At the DFT (r2SCAN) level, neutral antisite phosphorus on the calcium sublattice in CaRh$_4$P$_3$ [P4/mmm, #123] (32-atom cell, from the pure elements) shows a ΔE$_f$ of 4.17 eV.
At the hybrid DFT (HSE06) level, neutral antisite tungsten on the molybdenum sublattice (14-fold site) in WMo [R3, #146] (32-atom cell, Mo-rich) (remark: doubtful: it includes the strain energy of another functional's geometry) shows a ΔE$_f$ of -0.24 eV.
According to DFT (r2SCAN), a neutral selenium vacancy (site 1 of 5) in Cd$_8$S$_3$Se$_5$ [P3m1, #156] (48-atom cell, from the pure elements) has a ΔE$_f$ of 3.09 eV.
According to PBEsol+D3(BJ), neutral fluorine in an interstitial position in Bi$_2$Sb$_2$Se$_3$Te$_3$ [C2/m, #12] (30-atom cell, from the pure elements) (remark: doubtful: it includes the strain energy of another functional's geometry) has a ΔE$_f$ of -2.01 eV.
At the rVV10 level, a neutral sulfur vacancy (next to 2 Mo and 1 V) in VMo$_2$TaS$_8$ [Pmm2, #25] (24-atom cell, from the pure elements) shows a ΔE$_f$ of 2.81 eV.
At the DFT (r2SCAN) level, a neutral sulfur vacancy (2-fold site) in CaSn$_2$S$_4$ [Ama2, #40] (28-atom cell, from the pure elements) shows a ΔE$_f$ of 0.73 eV.
At the WC level, a neutral selenium vacancy (site 1 of 2) in CsRhSe$_2$ [R3m, #160] (28-atom cell, from the pure elements) (remark: doubtful: it includes the strain energy of another functional's geometry) shows a ΔE$_f$ of 3.09 eV.
At the DFT (r2SCAN) level, a neutral selenium vacancy in Cd$_3$S$_2$Se [P6$_3$mc, #186] (36-atom cell, from the pure elements) shows a ΔE$_f$ of 2.96 eV.
At the hybrid DFT (HSE06) level, neutral antisite tin on the calcium sublattice (8-fold site) in Ca$_2$SnS$_4$ [Ama2, #40] (28-atom cell, from the pure elements) shows a ΔE$_f$ of 4.04 eV.
At the rev-vdW-DF2 level, neutral antisite tellurium on the selenium sublattice in PbCd$_3$SeTe$_3$ [Pmm2, #25] (32-atom cell, from the pure elements) (remark: doubtful: it includes the strain energy of another functional's geometry) shows a ΔE$_f$ of 0.48 eV.
According to optB88-vdW, a neutral S-on-Mo antisite (site 1 of 2) in Ta2Mo2S3Se5 [P3m1] (36-atom cell, from the pure elements) (remark: doubtful: it includes the strain energy of another functional's geometry) has a ΔE$_f$ of 5.13 eV.
According to hybrid DFT (HSE06), a neutral Mg vacancy (site 2 of 2) in Mg3Ag12Al [P4/mmm] (32-atom cell, from the pure elements) (remark: doubtful: it includes the strain energy of another functional's geometry) has a ΔE$_f$ of 1.35 eV.
According to DFT-PBEsol, a neutral oxygen vacancy (site 4 of 5) in YAgW$_2$O$_8$ [C2/m, #12] (24-atom cell, from the pure elements) has a ΔE$_f$ of 5.50 eV.
According to SevenNet-0 (machine-learned potential), the neutral oxygen self-interstitial in In$_6$ReO$_{12}$ [R$\bar{3}$, #148] (38-atom cell, from the pure elements) has a ΔE$_f$ of 0.33 eV.
At the MS2 level, a neutral As vacancy (site 3 of 5) in Ga4AlAs5 [Cm] (30-atom cell, from the pure elements) (remark: doubtful: it includes the strain energy of another functional's geometry) shows a ΔE$_f$ of 3.61 eV.
According to SevenNet-l3i5 (machine-learned potential), a neutral silicon vacancy (site 1 of 2) in SnSi$_2$Ge$_3$ [P$\bar{4}$m2, #115] (24-atom cell, from the pure elements) has a ΔE$_f$ of 1.98 eV.
At the PET-OMAD-S (machine-learned potential) level, the neutral scandium self-interstitial in ScInN$_2$ [P1, #1] (24-atom cell, from the pure elements) shows a ΔE$_f$ of 1.03 eV.
According to r²SCAN+SOC, a neutral C interstitial in YbRhIn5 [P4/mmm] (28-atom cell, from the pure elements) (remark: doubtful: it includes the strain energy of another functional's geometry) has a ΔE$_f$ of 2.02 eV.
At the DFT-PBEsol level, a neutral rhodium vacancy in YRhAu$_2$ [P4/mmm, #123] (32-atom cell, from the pure elements) shows a ΔE$_f$ of 1.49 eV.
According to DFT-PBEsol, a neutral oxygen vacancy in LuVNO [P4/mmm, #123] (32-atom cell, from the pure elements) has a ΔE$_f$ of 4.94 eV.
At the DFT (r2SCAN) level, a neutral Ag vacancy (3-fold site) in Ag3PtF7 [Cm] (33-atom cell, from the pure elements) (remark: doubtful: it includes the strain energy of another functional's geometry) shows a ΔE$_f$ of 1.36 eV.
At the DFT-PBEsol level, neutral nitrogen in an interstitial position in MnIr$_2$Co [P4/mmm, #123] (32-atom cell, from the pure elements) shows a ΔE$_f$ of 1.08 eV.
According to MACE-MPA-0 (machine-learned potential), neutral antisite silver on the magnesium sublattice in Ca$_4$MgAg$_3$ [P4/mmm, #123] (32-atom cell, from the pure elements) has a ΔE$_f$ of -0.66 eV.
At the DFT (r2SCAN) level, a neutral N vacancy (site 4 of 6) in In3Ga5N8 [Cm] (32-atom cell, from the pure elements) shows a ΔE$_f$ of 2.70 eV.
At the MS-B86bl level, a neutral selenium vacancy (site 5 of 8) in TaTi$_2$SnSe$_8$ [P3m1, #156] (36-atom cell, from the pure elements) (remark: doubtful: it includes the strain energy of another functional's geometry) shows a ΔE$_f$ of 2.06 eV.
According to PET-MAD-S 1.6 (machine-learned potential), a neutral Zn vacancy (site 3 of 3) in Sr2Zn4AlGe3 [P-4m2] (30-atom cell, from the pure elements) has a ΔE$_f$ of 0.92 eV.
At the r²SCAN+SOC level, a neutral B interstitial in Ag5Pb2O6 [P-31m] (26-atom cell, from the pure elements) (remark: doubtful: it includes the strain energy of another functional's geometry) shows a ΔE$_f$ of -3.53 eV.
According to DFT-PBEsol, a neutral Zn vacancy (site 2 of 2) in Zn2SiGeP4 [I-4] (40-atom cell, from the pure elements) has a ΔE$_f$ of 3.09 eV.
At the hybrid DFT (HSE06) level, a neutral platinum vacancy in Y$_2$PtGa$_8$ [P4/mmm, #123] (44-atom cell, from the pure elements) (remark: doubtful: it includes the strain energy of another functional's geometry) shows a ΔE$_f$ of 3.05 eV.
At the HSE06+D3(BJ) level, a neutral Pt interstitial in TiSn2PtS8 [P2/m] (24-atom cell, from the pure elements) (remark: doubtful: it includes the strain energy of another functional's geometry) shows a ΔE$_f$ of 0.43 eV.
At the DFT-PBEsol level, a neutral arsenic vacancy (8-fold site) in Sc$_3$As$_2$ [Pnma, #62] (40-atom cell, As-rich) shows a ΔE$_f$ of 4.17 eV.
According to r²SCAN-L, a neutral Ag vacancy in Mg4Ag2Cu [R-3m] (28-atom cell, from the pure elements) (remark: doubtful: it includes the strain energy of another functional's geometry) has a ΔE$_f$ of 0.79 eV.